Simulation summary

MoIr3O8 (R-3), Cl substituting for O (next to 3 Ir), 1 in 16 by r2SCAN → substitution energy 2.84 eV
hexagonal Sc3NiAl3Si2 (P-62m), (10-10) slab, 17.0 Å film by HSE06 → near-Fermi-level density of states (DOS, window half-width ≈ 0.2 eV) 0.305 states/eV per atom
rhombohedral NdTlS2 (R-3m) by HISS → largest local spin magnetic moment μ_spin 2.974 Bohr magnetons
beta-ZrMo2O8 by B3PW91 → strong-absorption onset (α = 10 μm⁻¹) 5.014 eV, spectral reflectance at 589 nm 14.17 %, real refractive index (589 nm) 2.208, imaginary part of the refractive index at 589 nm 0.000, real refractive index (193 nm) 2.750, imaginary part of the refractive index at 193 nm 1.460